Computed values

Calculations on the third intermediate in the aqueous cleavage of the Si-N bond of Si(NH2)2(OH)-NHSiH3 (a cluster model of silicon nitride) by acid hydrolysis with H3O⁺ (6 further explicit waters, etchant at 1 mol/L, associative path; at this point: adduct) with B3LYP-D4/C-PCM yield a Si-N distance (bond to the leaving group) of 1.729 Å.
Calculations on TS1 of Si-N scission by HF(aq) (silicon nitride modeled as the cluster SiF3-N(SiH3)2) (2 further explicit waters, etchant at 1 mol/L, associative path; at this point: Si-F forms and H transfer) with B3LYP-D4/C-PCM yield a Si-N distance (bond to the leaving group) of 1.687 Å, a magnitude of the imaginary frequency of 184 cm-1, a Si-F distance (forming bond) of 2.354 Å and an angle between the forming bond and the bond to the leaving group of 83 degrees.
Calculations on the second transition state in the aqueous cleavage of the Si-N bond of Si(OH)3-NHSi(NH2)3 (a silicon nitride cluster model) by F⁻ (3 further explicit waters, etchant at 1 mol/L, associative path; at this point: 2 H transfers) with B3LYP-D4/C-PCM yield a Si-N distance (bond to the leaving group) of 1.904 Å and a magnitude of the imaginary frequency of 1016 cm-1.
Calculations on the fourth transition state in the aqueous cleavage of the Si-N bond of Si(OSi(OH)3)(OH)2-NHSiH3 (a cluster model of nitride with silica on it) by F⁻ with NH4⁺ (3 further explicit waters, etchant at 1 mol/L, its parts already together, associative path; at this point: Si-N breaks) with B3LYP-D4/C-PCM yield a Si-N distance (bond to the leaving group) of 2.322 Å and a magnitude of the imaginary frequency of 143 cm-1.
Calculations on the first transition state in the aqueous cleavage of the Si-N bond of Si(OSiH3)2(NH2)-NHSiH3 (a cluster model of silicon oxynitride) by HO2⁻ (keeping its O-O bond) (3 further explicit waters, etchant at 1 mol/L, associative path; at this point: Si-O forms) with B3LYP-D4/C-PCM (remark: the vibrations don't confirm a saddle) yield a Si-N distance (bond to the leaving group) of 1.705 Å, a magnitude of the imaginary frequency of 28 cm-1, a Si-O distance (forming bond) of 2.820 Å and an angle between the forming bond and the bond to the leaving group of 75 degrees.
With B3LYP-D4/C-PCM, we obtain for the first intermediate in the aqueous cleavage of the Si-N bond of Si(NH2)(OH)2-NHSiH3 (a cluster model of silicon nitride) by HF with H3PO4 (3 further explicit waters, etchant at 1 mol/L, its parts already together, associative path; at this point: adduct) a Si-N distance (bond to the leaving group) of 1.719 Å.
With B3LYP-D4/C-PCM, we obtain for the sixth intermediate in the aqueous cleavage of the Si-N bond of Si(NH2)2(OH)-NHSiH3 (a cluster model of silicon nitride) by HF (6 further explicit waters, etchant at 1 mol/L, associative path; at this point: adduct) a Si-N distance (bond to the leaving group) of 2.047 Å, a Si-F distance (new bond) of 1.743 Å and an angle between the new bond and the bond to the leaving group of 83 degrees.
Calculations on the fourth transition state in the aqueous cleavage of the Si-N bond of SiF2-NH in the ring SiF2NH(SiH2NH)2 (a cluster model of silicon nitride) by water (helped by H3PO4) (3 further explicit waters, etchant at 1 mol/L, associative path; at this point: 2 H transfers) with B3LYP-D4/C-PCM yield a Si-N distance (bond to the leaving group) of 1.806 Å and a magnitude of the imaginary frequency of 593 cm-1.